Simulation summary

PBEsol run on FeSeO4 (Cmcm) (remark: not the ground state) finished: formation energy = -0.91 eV/atom
PET-OMAD-S (machine-learned potential) run on GaAlN2 (P3m1) finished: formation energy = -1.05 eV/atom
PBE run on ZnMn3Te4 (P-3m1) finished: formation energy = -0.06 eV/atom
PBE+D3(BJ) run on ordered In0.5Ga1.5NAs (Amm2) finished: formation energy = -0.05 eV/atom